{"compound": "In4B2P3Sb3", "space_group": "#156", "method": "PBEsol", "formation energy per atom [eV per atom]": 0.13}
{"compound": "AlBaGe", "space_group": "#187", "method": "MACE-MPA-0 (machine-learned potential)", "lowest q = 0 optical phonon frequency ν_opt (minus sign if imaginary) [cm^-1]": 26.76}